Computed values

tetragonal CaLa3Si8 (P-4m2); r2SCAN; elastic stiffness constant C11: 115 GPa; elastic stiffness constant C12: 38.3 GPa; elastic stiffness constant C13: 57.6 GPa; elastic stiffness constant C33: 177 GPa; elastic stiffness constant C44: 46.6 GPa; elastic stiffness constant C66: 42.1 GPa
orthorhombic Ti3CN2 (Immm); r2SCAN; elastic stiffness constant C44: 201 GPa; elastic stiffness constant C55: 212 GPa; elastic stiffness constant C66: 202 GPa
monoclinic MnNbPdSe4 (Cm); r2SCAN; elastic stiffness constant C44: 21.3 GPa; elastic stiffness constant C55: 23.6 GPa; elastic stiffness constant C66: 36.2 GPa; elastic stiffness constant C15: 1.0 GPa; elastic stiffness constant C25: -1.9 GPa; elastic stiffness constant C35: -0.3 GPa
Ca3YRh8 (R3m); r2SCAN; elastic stiffness constant C11: 227 GPa; elastic stiffness constant C12: 106 GPa; elastic stiffness constant C13: 99.5 GPa; elastic stiffness constant C33: 236 GPa; elastic stiffness constant C44: 52.0 GPa; elastic stiffness constant C14: -10.6 GPa